one-shot HSE06 on r2SCAN+rVV10 orbitals and geometries predicts that a free-standing (111) film of 6 cation layers cut from polar orthorhombic (Pca21) Hf0.5Zr0.5O2 (polar axis c, Hf and Zr in alternate planes, with 1 × (OH⁻ added on the positive face and H⁺ added on the negative face), doped with 2 N for O and 1 O vacancy per 45 Å² cell, dopants in the outermost cation layer at the polarization's positive face) (remark: not checked against measurements; includes a lasting rearrangement of the host) has a dopant solution energy referenced to NH3 (taken up) and H2O (released) of 1.886 eV per N.